{"compound": "fluorinated hexagonal (wurtzite) ZnO(101̄0) with a surface F density of 11.9 nm⁻²", "system": "surface Zn atom (bonded to 2 F and O, and to Cl of the adsorbate; 1.2 Å below the adsorbate-free surface's top heavy atom) beside reacted ZrCl4 (split into Cl3F2Zr (with F2 from the slab, on O and Zn) and Cl (on Zn)), coverage 0.75 per nm²", "method": "HSE06 ΔSCF on r2SCAN+rVV10 geometries", "remark": "its lab check passed, but had no case like this; the surface is metastable, as it has a lower form; other products may be lower", "binding energy offset of the zinc 2p3/2 photoemission peak from the substrate's own peak [eV]": 0.80}